Calculations on ScAlBN3 [P3m1] (on the lattice of GaAlBN3) with r²SCAN0 yield a computed min. direct gap of 5.295 eV.
With r2SCAN meta-GGA, we obtain for RuSrO₃ [Pm3̄m] (with the lattice vectors of SrHfO₃) a magnetic moment of 0.48 μ_B/atom. In experiments on unstrained RuSrO3 (Pnma), the saturation moment per atom is 0.32 μB.
Calculations on Al₂Zr₄CN [P312] with DFT (PBEsol) yield a heat of formation of -0.99 eV/atom.
With r2SCAN meta-GGA, we obtain for Ga₄TiLa [P6/mmm] (with the lattice vectors of SrTiGa₄) an electronic DOS in a window of about ±0.2 eV centered on the Fermi energy of 0.510 states/eV per atom.
With DFT (PBE), we obtain for SnWO5 [Pmc21] (remark: doubtful: it includes the strain energy of another functional's geometry) a heat of formation of -1.75 eV/atom.
With DFT-LDA, we obtain for ZrHfSn₂O₆ [P4/mmm] an average volume per atom of 13.6 Å^3/atom.
With r2SCAN meta-GGA, we obtain for NbLaBa₂O₆ [C2/m] (-2.4% equibiaxial strain in (010)) a maximum first-shell bond length around lanthanum of 2.384 angstrom and an ε⊥ (normal to the (010) plane) of 2.177 %.
Calculations on InCuNi₂Sb [P3m1] with MACE-MPA-0 (machine-learned potential) yield a single-crystal elastic constant C44 of 40.52 GPa, a ν (Hill average) of 0.310, a polycrystalline longitudinal elastic wave velocity vl of 4.381 km s⁻¹, a polycrystalline transverse sound velocity of 2.301 km s⁻¹ and a ΘD (elastic) of 302.6 K.